Computed values

compound  symmetry  case  theory  lowest optical phonon at the zone centre (negative if imaginary) [cm⁻¹]
Sc2GeSnO7  Cm  -  MACE-MPA-0 (machine-learned potential)  35.32
Hf3Zr2N5  R-3m  -  PET-MAD-S 1.6 (machine-learned potential)  81.09
orthorhombic Ge2 O6 Sn1  C222  -  MACE-MPA-0 (machine-learned potential)  -99.36
tetragonal O6 Pb1 Sr1 Ti2  I-42m  -  MACE-MPA-0 (machine-learned potential)  -154.2
rhombohedral Al1 Ga1 In3 N5  R3m  -  PET-OMat-S (machine-learned potential)  57.90
rhombohedral Hf1 N5 Nb2 Zr2  R3m  -  PBE  92.81
IrO2  P42/mnm  +1% uniaxial strain along [001]  PBEsol  181.0
rhombohedral Cl2 Cs1 I1  R-3m  -  MACE-MPA-0 (machine-learned potential)  31.77
alpha-Ti  P63/mmc  +5.4% shear strain between [0001] and [1-100]  GFN1-xTB (tight binding)  147.4
Tl2TeCl6  Fm-3m  +1% uniaxial strain along [001]  PET-MAD-S 1.6 (machine-learned potential)  -43.79
rhombohedral ordered HgSe0.4Te0.6  R3m  -  PET-MAD-S 1.6 (machine-learned potential)  10.65
trigonal Al1 Cu2 Ga1 O4  P-3m1  (0001)-plane biaxial strain: +3%  MACE-MPA-0 (machine-learned potential)  54.35
rhombohedral Ge1 S2 Sb2 Te2  R3m  -  rVV10  35.91
rhombohedral Ge1 Sc2 Se2 Te2  R3m  -  rVV10  28.21
rhombohedral ordered In0.5Ga0.5S  R3m  (0001)-plane biaxial strain: +2%  PBE+D3(BJ)  56.31
InSbNi2O6  R3  -  PBEsol  147.0